Simulation summary

[HSE06] NbSe2Cl2, free-standing 2D crystal, uniaxial strain εyy = -1%, y in-plane and ⊥ shortest lattice vector: in-plane lateral strain = 0.493 %